{"formula": "Ga2AlP2Sb", "sg": "Cm", "xc": "r2SCAN", "volume [Å³ per atom]": 23}
{"formula": "Pt3Cu2", "sg": "R-3m", "case": "at 12 GPa", "xc": "PBEsol", "volume [Å³ per atom]": 13}
{"formula": "Cu2SiS3", "sg": "Cmc2_1", "case": "uniaxially strained by -2% along [100]", "xc": "r2SCAN", "volume [Å³ per atom]": 17}
{"formula": "LaRhSi3", "sg": "I4mm", "xc": "HSE06", "volume [Å³ per atom]": 18}